| Formula | Space group | Case | Theory | Computed band-gap energy [eV] |
|---|---|---|---|---|
| Sc3HgGa2 | P4/mmm, no. 123 | - | HSE06 | 0.00 |
| BaAg2SiS2Te2 | C2, no. 5 | +2.4% (001) biaxial strain | HSE06 | 1.77 |
| Mg4Pd2SnGe | P-6m2, no. 187 | - | r2SCAN | 0.00 |
| AgInSn2 | P4/mmm, no. 123 | strained +4.5% in shear between [100] and [001] | HISS | 0.00 |
| Au4AgSn3 | Pmm2, no. 25 | [001] axis strained by +2%, remaining dimensions unchanged | HSE06 | 0.00 |
| BeHgZnSe3 | Imm2, no. 44 | - | LDA | 0.71 |
| Ti3HfC3N | Amm2, no. 38 | at the lattice parameters of Ti3NbC3N | HSE06 | 0.00 |
| ZnIn2SnN4 | I-4, no. 82 | at the lattice parameters of ZnGa2SnN4 | HSE06 | 1.33 |